- Rh7Mg4As6 (space group #229): r²SCAN density 7.96 g/cm³, energy above competing phases -72 meV/atom, cohesive energy 4.36 eV/atom, states at Fermi level 0.33 per eV per atom